Simulation summary

r2SCAN ΔSCF gives a metal with a share of the trapped electrons at an O vacancy (charge 0) in a-InGaZnO (In:Ga:Zn = 2:1:1) (remark: not checked against measurements; a learned potential made the glass; some sites may ionize in a larger cell; some sites include a lasting rearrangement of the glass) a ΔE<sub>B</sub>(In 3d) relative to the In average in the defect-free film (mean of the 8 sites coordinated to 5 O) of -0.41 eV.